Calculated properties

CNH(ads) → NH(ads) + C(ads) on Ru(101̄1) / r²SCAN+rVV10//rev-vdW-DF2 (remark: the same calculation in rev-vdW-DF2 missed its lab check) / forward barrier Ea,fwd, referenced to the adsorbed reactant 0.84 eV
HCOOH(ads) → CHOH(ads) + O(ads) on the Mo(110) surface / optB88-vdW//rev-vdW-DF2 (remark: the same calculation in rev-vdW-DF2 missed its lab check) / forward barrier Ea,fwd, referenced to the adsorbed reactant 0.36 eV / Ea,app (from the gas-phase reactant) -1.36 eV